Calculated properties

1. TaIrSi (Pnma), Hf substituting for Ta, 1 in 8: r²SCAN substitution energy -0.84 eV
2. Li₂BaMg₂Si₂ (lithium barium magnesium silicide) (R3̄m), Ga incorporated on the Li sublattice, site fraction 1/14: HSE06 substitution energy 0.23 eV
3. Zr3AlCN (P-3m1), Hf substituting for Zr (next to 3 C), 1 in 18: r²SCAN substitution energy -0.08 eV
4. Cd₂InVAs₄ (cadmium indium vanadium arsenide) (I4̄), Ti incorporated on the vanadium sublattice, site fraction 1/4: LDA (remark: doubtful: it includes the strain energy of another functional's geometry) substitution energy -0.77 eV